At the HSE06 on r²SCAN geometries level, a Ga atom (neighbours O at 1.85, 1.85 and 1.87 Å; H at 1.59 Å; nearest metal Ga at 3.03 Å; 1.59 Å from the defect) at an O vacancy holding two H (charge 0; as two H on metals; the missing O was bonded to 1 In and 2 Ga; nearest metals Ga at 2.0 Å, Ga at 2.0 Å, In at 2.4 Å, Zn at 2.9 Å and Zn at 3.0 Å) in glassy InGaZnO4 (remark: such values missed their lab check; a learned potential made the glass) shows a C_Q(⁷¹Ga) of -9.1 MHz and an electric-field-gradient (EFG) asymmetry η of 0.31.